According to BSE on r²SCAN, rhombohedral Sr3HoRhO6 [R-3c] has a linear dichroism in O K-edge XAS of 0.68 Mb and an energy of the first O K-edge peak below the conduction band minimum (BSE) of 2.2 eV.
According to BSE on r²SCAN, orthorhombic KSrPO4 [Pnma] has a linear dichroism in O K-edge XAS of 2.43 Mb and an energy of the first O K-edge peak below the conduction band minimum (BSE) of 0.5 eV.